Calculated properties

amorphous InGaO_x (In/Ga = 1/2), O atom (bonded to 4 In; 3.37 Å from the defect) at an O vacancy holding one H (charge -1; as H on metal; the missing O was bonded to 2 Ga; nearest metals Ga at 1.4 Å, Ga at 1.7 Å, Ga at 2.6 Å, In at 2.9 Å and In at 3.5 Å)
functional: LAK on r2SCAN geometries
remark: such values missed their lab check; a learned potential made the glass; metals trap two of the electrons, and in HSE06 such forms are almost never as stable as charge +1
quadrupole coupling C_Q of ¹⁷O: -2.87 MHz

amorphous Ga-Zn oxide (Ga:Zn = 2:1), O atom (bonded to 2 Ga and 1 Zn; 2.64 Å from the defect) at an O vacancy (charge +2; the missing O was bonded to 2 Ga and 1 Zn; nearest metals Zn at 2.4 Å, Ga at 2.5 Å, Ga at 2.8 Å, Ga at 2.9 Å and Zn at 3.3 Å)
functional: HSE06 on r2SCAN geometries
remark: such values missed their lab check; a learned potential made the glass; the sign means little, as η is near 1
quadrupole coupling C_Q of ¹⁷O: 5.01 MHz

amorphous InGaO_x (In/Ga = 1/5), O atom (bonded to 4 Ga; 2.43 Å from the defect) at an O vacancy (charge +2; the missing O was bonded to 1 In and 2 Ga; nearest metals Ga at 2.2 Å, Ga at 2.4 Å, Ga at 2.8 Å, Ga at 2.8 Å and In at 2.9 Å)
functional: r²SCAN
remark: such values missed their lab check; a learned potential made the glass
quadrupole coupling C_Q of ¹⁷O: 3.51 MHz
field-gradient asymmetry η: 0.49

amorphous InZnO_x (In/Zn = 2/1), O atom (bonded to 1 In and 3 Zn at 1.95 to 2.19 Å), pristine, quenched model 4
functional: r2SCAN with semicore states
remark: such values missed their lab check; a learned potential made the glass
quadrupole coupling C_Q of ¹⁷O: 3.28 MHz